DFT results

* H-free a-SiO_xC_y with 9 at.% C (cell composition Si42C10O64), reaction Si-O + H2S → Si-SH + H-O of one molecule with one Si-O bond, one bond chosen as representative, 1.63 Å long, coordination 4 O at the attacked Si and 2 Si at the leaving O, angle at that O 134°: r2SCAN+rVV10 (remark: not checked against measurements; the glass is a bond-switching model) energy of the unreacted molecule adjacent to the bond vs. the isolated molecule and guest-free glass -0.49 eV
* amorphous InGaZnO4, reaction Ga-O + H2O → Ga-OH + H-O of one molecule with one Ga-O bond, at one 1.87 Å bond picked as typical, with the attacked Ga bonded to 5 O, and the leaving O to 1 Ga, 2 Zn and 1 In at angles of 103°, 106° and 131° to the bond: rev-vdW-DF2 on r2SCAN+rVV10 geometries (remark: not checked against measurements; a learned potential made the glass; other bonds change too; the search is unsure in glasses with a metal) energy of the unreacted molecule adjacent to the bond vs. the isolated molecule and guest-free glass -0.01 eV
* amorphous phase of Ta2O5, reaction Ta-O + HBr → Ta-Br + H-O of one molecule with one Ta-O bond, single site chosen for a low-energy TS and product: bond length 1.9 Å, Ta under attack bound to 5 O, departing O bound to 2 Ta with a bond angle of 147°: PBE0-D3(BJ) on r2SCAN+rVV10 geometries (remark: not checked against measurements; a learned potential made the glass; the search is unsure in glasses with a metal) energy of the unreacted molecule adjacent to the bond vs. the isolated molecule and guest-free glass 0.38 eV
* amorphous Si40C44H60 (SiC:H, [H] = 42 at.%), reaction Si-C + CH3OH → Si-OCH3 + H-C of one molecule with one Si-C bond, attack at Si with 1 H and 3 C nearest neighbors, breaking a typical 1.86 Å bond to C, which has 4 Si neighbors and bond angles of 95°, 104° and 109° with that bond: PBE0-D3(BJ) on r2SCAN+rVV10 geometries (remark: not checked against measurements; the glass is a bond-switching model) energy of the unreacted molecule adjacent to the bond vs. the isolated molecule and guest-free glass 0.39 eV
* B- and P-doped silica glass with B:P:Si = 3:2:14 (simulated as Si28B6P4O75), reaction B-O + H2S → B-SH + H-O of one molecule with one B-O bond, single representative site, bond length 1.38 Å, bond angle 142° at the leaving O, nearest neighbors 3 O for the attacked B and 1 B and 1 P for the leaving O: r2SCAN+rVV10 (remark: not checked against measurements; the glass is a bond-switching model) energy of the unreacted molecule adjacent to the bond vs. the isolated molecule and guest-free glass -0.15 eV
* amorphous SiO2 of ordinary density, built by bond switching, reaction Si-O + HBr → Si-Br + H-O of one molecule with one Si-O bond, at one 1.64 Å bond picked for a low transition state, with the attacked Si bonded to 4 O, and the leaving O to 2 Si at an angle of 113° to the bond: PBE0-D3(BJ) on r2SCAN+rVV10 geometries (remark: not checked against measurements; the glass is a bond-switching model) energy of the unreacted molecule adjacent to the bond vs. the isolated molecule and guest-free glass -0.26 eV
* amorphous TiSi2O6, reaction Ti-O + NH3 → Ti-NH2 + H-O of one molecule with one Ti-O bond, at one 1.79 Å bond picked as typical, with the attacked Ti bonded to 5 O, and the leaving O to 2 Ti at an angle of 120° to the bond: PBE0-D3(BJ) on r2SCAN+rVV10 geometries (remark: not checked against measurements; a learned potential made the glass; other bonds change too; the search is unsure in glasses with a metal) energy of the unreacted molecule adjacent to the bond vs. the isolated molecule and guest-free glass -0.51 eV
* amorphous phase of Hf2Si2O5N2, reaction Hf-O + H2 → Hf-H + H-O of one molecule with one Hf-O bond, at one 2.11 Å bond picked for a low product, with the attacked Hf bonded to 4 O and 2 N, and the leaving O to 3 Hf at angles of 91° and 122° to the bond: PBE0-D3(BJ) on r2SCAN+rVV10 geometries (remark: not checked against measurements; a learned potential made the glass; the search is unsure in glasses with a metal) energy of the unreacted molecule adjacent to the bond vs. the isolated molecule and guest-free glass 0.77 eV
* amorphous phase of GeS2, reaction S-S + HCl → S-Cl + H-S of one molecule with one S-S bond, chosen typical bond 2.06 Å, attacked S 1×S + 1×Ge, leaving S 1×S + 1×Ge at 95° to the bond: PBE0-D3(BJ) on r2SCAN+rVV10 geometries (remark: not checked against measurements; a learned potential made the glass) energy of the unreacted molecule adjacent to the bond vs. the isolated molecule and guest-free glass -0.20 eV
* amorphous phase of GeO2, reaction Ge-O + HCl → Ge-Cl + H-O of one molecule with one Ge-O bond, one bond chosen as representative, 1.75 Å long, coordination 4 O at the attacked Ge and 2 Ge at the leaving O, angle at that O 126°: r2SCAN on r2SCAN+rVV10 geometries (remark: not checked against measurements; a learned potential made the glass) energy of the unreacted molecule adjacent to the bond vs. the isolated molecule and guest-free glass -0.12 eV
* amorphous SiOₓ with x = 1.75 (modelled as Si40O70), reaction Si-O + H2 → Si-H + H-O of one molecule with one Si-O bond, at one 1.65 Å bond picked for a low transition state, with the attacked Si bonded to 2 O and 2 Si, and the leaving O to 2 Si at an angle of 146° to the bond: r2SCAN on r2SCAN+rVV10 geometries (remark: not checked against measurements; the glass is a bond-switching model) energy of the unreacted molecule adjacent to the bond vs. the isolated molecule and guest-free glass -0.01 eV
* amorphous phase of TeO2, reaction Te-O + NH3 → Te-NH2 + H-O of one molecule with one Te-O bond, one bond chosen as representative, 2.03 Å long, coordination 4 O at the attacked Te and 2 Te at the leaving O, angle at that O 123°: PBE0-D3(BJ) on r2SCAN+rVV10 geometries (remark: not checked against measurements; a learned potential made the glass; other bonds change too) energy of the unreacted molecule adjacent to the bond vs. the isolated molecule and guest-free glass -0.30 eV